Simulation summary

With r2SCAN, we obtain for Sr replacing K (Sr(K)) in monoclinic K2H2FeOF5 in C2/c, no. 15 (1 out of 8) a substitution energy of -2.8 eV.